Computed values

Compound; Space group; Functional; Result
CsRb2MgF5; #71; r²SCAN with spin–orbit coupling; r²SCAN bandgap including SOC 6.59 eV
La8Ti; #139; r2SCAN meta-GGA; Ti magnetic moment 2.16 μ_B
Ca2Cu5Al5; Pmmm; r2SCAN meta-GGA; "width of the hyperbolic frequency range 0.00 eV; absorptive part ε2 of the interband dielectric function averaged from 800 to 2500 nm 29"
Ru2GeP; P21/c; r2SCAN meta-GGA; density of electronic states at εF 0.28 per eV per atom